Tl3In2P3S3 in Pmm2 / PBEsol+D3(BJ) (remark: doubtful: it includes the strain energy of another functional's geometry) / In5P3S3–Tl5P3S3 mixing energy (Pmm2 endmembers as reference): 8.942 meV per atom